At the r²SCAN+rVV10 level, LiMn3S4F2 [P-3m1, trigonal] (uniaxial strain ε = +2% along [11-20]) shows a ⟨ε_⊥⟩ of -0.680 %.

At the DFT-PBEsol level, Mn4BC [I422, tetragonal] shows a D(E) averaged from about 0.2 eV below to about 0.2 eV above E_F of 1.135 states/eV per atom, an isotropic shear modulus μ (Hill approximation) of 114.7 GPa, a polycrystalline Young's modulus (Hill) of 310.3 GPa, a C11 of 583.5 GPa, a C12 of 225.6 GPa and a C13 of 318.6 GPa.